Formula; Space group; Case; observed; Method; Remark; Result
ordered HfSSe0.5Te0.5; No. 6; isolated sheet, 2-layer slab; -; rev-vdW-DF2; -; N(E) within ~0.2 eV of EF 0.141 states/eV per atom
(010)-oriented AlB2N3 surface; No. 8; slab thickness = 4.0 Å; -; DFT (PBE); -; computed lowest direct bandgap 1.212 eV
ordered CrSiTe0.5S2.5; -; isolated sheet; -; DFT-LDA; not the ground state; highest spin magnetic moment among all atomic sites 3.310 μB
(001)-oriented W4GaS8 surface; No. 216; slab thickness = 14.7 Å; -; PET-OMat-S (machine-learned potential); -; surface energy 0.42 J m-2
YAlN2; R-3m; -; -; DFT (PBEsol); -; "computed maximum bandgap in the neighbourhood of the Fermi energy 0.572 eV; computed HOMO-LUMO energy gap ΔEHL 0.572 eV"
NbWSe4; P-3m1; Mo substituting for W, 1 in 6; -; DFT-LDA; doubtful: it includes the strain energy of another functional's geometry; substitution energy E_sub -0.50 eV
fluorite-type CoSi2; Fm-3m; (111) surface, 12.4 Å film; -; optB86b-vdW; doubtful: it includes the strain energy of another functional's geometry; surface energy 1.72 J m-2
TiRh; R-3m; (11-20) surface, 5.9 Å film; bulk TiRh (phase not stated): band gap = 0 eV (a metal, no gap); DFT (PBE); -; computed Eg 0.00 eV
IrSbS; No. 31; -; -; DFT-LDA; -; bulk modulus B0 158 GPa
C15 SrPd2; -; -; -; rev-vdW-DF2; -; N(E) within ~0.4 eV of EF 0.442 states/eV per atom
ordered Cd0.5Hg0.5S0.5Te0.5; No. 160; -; -; MACE-MPA-0 (machine-learned potential); -; bulk modulus B0 38 GPa
GeGaSbTe4; No. 160; isolated sheet, layer count 1; -; rev-vdW-DF2; -; N(E) within ~0.2 eV of EF 0.434 states/eV per atom
ordered GaAs0.5Sb0.5; No. 160; point defect Se_{Sb} (site 2 of 2), 1/8 substitution; -; r2SCAN meta-GGA; -; N(E) within ~0.4 eV of EF 0.132 states/eV per atom
AlGa3P4; P-43m; -; -; DFT (PBE); -; atomic volume 20.8 Å³/atom
MnZnO2; P1; neutral Zn vacancy (site 2 of 2), 32-atom cell, from the pure elements; -; revPBE; doubtful: it includes the strain energy of another functional's geometry; defect formation energy 2.47 eV
γ-GaSe; R3m; neutral Ga vacancy (site 1 of 2), under -1% of biaxial strain in the (0001) plane, 28-atom cell; -; PBE+D3(BJ); -; "mean radial shift ⟨Δr⟩ of the defect's first neighbours (negative if inward) -0.635 Å; maximum host-atom displacement Δr_max 1.185 Å"
HfTaNb2N4; P3m1; neutral Nb vacancy (site 2 of 2), 32-atom cell; -; r2SCAN meta-GGA; -; "mean radial shift ⟨Δr⟩ of the defect's first neighbours (negative if inward) 0.061 Å; maximum host-atom displacement Δr_max 0.083 Å"
TiSnW2S4Se4; -; sheet; -; DFT (PBE); -; "N(E) within ~0.4 eV of EF 0.399 states/eV per atom; ΔE_mix vs. isostructural 2D TiWS2Se2 and 2D SnWS2Se2 41.37 meV/atom"
Ga2AlSb2As; Cm; -; -; r2SCAN meta-GGA; -; hole effective mass (harmonic mean over directions) 0.119 mₑ
(010)-oriented Nb2CN surface; No. 59; slab thickness = 4.4 Å; -; DFT (PBE); doubtful; N(E) within ~0.2 eV of EF 0.673 states/eV per atom
LiSr3CaGaAs4; No. 8; -; -; DFT (PBE); -; "theoretical density 4.144 g/cm3; average distance from each atom to its closest neighbor 2.740 Å; unit cell dimension a 16.62 Å; lattice parameter b 4.361 Å; unit cell dimension c 7.510 Å; β (conventional cell) 90.19 °"
(110)-oriented Si surface; No. 12; film thickness: 13.9 Å, termination: H; bulk Si (phase not stated): smallest direct gap = 3.4 eV (4.2 K, at the Γ point); HSE06@PBE; -; computed lowest direct bandgap 2.002 eV
PbCdSnTe3; No. 156; point defect Va_{Te}^0 (next to 3 Pb and 3 Sn), 24-atom supercell, elemental reference states; -; PET-OMat-S (machine-learned potential); -; defect formation energy 1.57 eV
CoPt3Pd8Ni4; No. 160; -; -; MACE-MPA-0 (machine-learned potential); -; E_f 0.03 eV atom⁻¹